First-principles data

formula; case; functional; remark; length of the new C-Al bond in the product [Å]
AlF₃ in the amorphous phase; ligand transfer F* + Si(CH3)4 → CH3* + SiF(CH3)3, which hands CH3 to a top Al atom (originally bonded to 5 F), simulation cell with a 1.39 nm² cross-section parallel to the surface; r2SCAN+rVV10; one site of one small amorphous model; 1.92